DFT results

compound	case	functional	principal ¹⁷O hyperfine value (smallest in size) [MHz]	principal ¹⁷O hyperfine value (middle in size) [MHz]	principal ¹⁷O hyperfine value (largest in size) [MHz]	core-polarization part of the isotropic ¹⁷O hyperfine coupling [MHz]
m-HfO₂	Nb-Zr pair (Nb_Hf–Zr_Hf), charge -1, spin 1, about C1 symmetry, nucleus: O with 3 Hf at 2.12 to 2.23 Å and 1 Nb at 2.22 Å, 2.22 Å from the atom with the most spin	HSE	1.21	-3.81	4.09	1.04